Computed values

ZrCu3 [#194] by WC (remark: doubtful: it includes the strain energy of another functional's geometry) => formation enthalpy -0.09 eV/atom
MgV2O2F6 [#5], neutral point defect F_i, 33-atom supercell, referenced to the pure elements by SOGGA (remark: doubtful: it includes the strain energy of another functional's geometry) => E_f -2.98 eV
Cs2HOCl, (010) thin film, thickness: approx. 9 Å, indexing: ordered cell, substitution: Tl for outermost Cs by PBEsol => electron affinity (EA) 1.09 eV
Y2ScInN4 [#25], point defect C_N (next to 3 In, 2 Sc and 1 Y), 1 out of 16 by r2SCAN => computed largest spacing between adjacent energy levels near the Fermi level 0.631 eV, computed HOMO-LUMO energy gap ΔEHL 0.000 eV
MgSiO3 post-perovskite [Cmcm] by DD-RSH-CAM => computed largest spacing between adjacent energy levels near the Fermi level 8.922 eV, computed HOMO-LUMO energy gap ΔEHL 8.922 eV [experiment: MgSiO3 (enstatite, Pbca): band gap = 8.8 eV (300 K, normal-incidence specular reflectance)]
SrPdAs [#194], (11-20) surface, thickness t = 4.2 Å by MACE-MPA-0 (machine-learned potential) => surface energy per unit area 0.89 J/m^2
Au2ZnAl2 [#59] by r2SCAN => density of states within about 0.2 eV of the Fermi energy 0.223 states/eV per atom
ScAgTe2O8 [#65], (1 0 0) surface, thickness t = 10.1 Å by LDA (remark: doubtful: it includes the strain energy of another functional's geometry) => surface energy per unit area 1.56 J/m^2
Cs6GaBAs4 [#5] by r2SCAN => bulk elastic modulus 13 GPa
BaAgSn [#129], (1 0 0) surface, thickness t = 7.3 Å by PBEsol => work function φ 2.92 eV
Na3LiTi4Ir4Sn4 [#215] by r2SCAN => hole effective mass (harmonic mean over directions) 0.701 m_e, median optical transition energy 3.078 eV, enthalpy of mixing ΔH_mix from the F-43m end members LiTiIrSn and NaTiIrSn 5.316 meV atom⁻¹
KTeOF3 [#4], point defect Bi_Te, 1 out of 4 by r2SCAN => net μ_spin per cell 1 μ_B, highest spin magnetic moment among all atomic sites 0.891 μ_B
Al4ZrSiO10 [#38] by optB86b-vdW => hole effective mass (harmonic mean over directions) 1.337 m_e
ZnNbF6 [#149], (11-20) surface, thickness t = 7.5 Å by SevenNet-0 (machine-learned potential) => surface energy per unit area 0.66 J/m^2
Cd2HgSe3 [#146], point defect Au_Cd (site 1 of 2), 1 out of 8 by r²SCAN+D3(BJ)-ATM (remark: doubtful) => net μ_spin per cell 0.481 μ_B, highest spin magnetic moment among all atomic sites 0.104 μ_B
Sn3PtS8 [#10] by revTPSS => computed smallest valence-to-conduction band gap at the same k-point 1.840 eV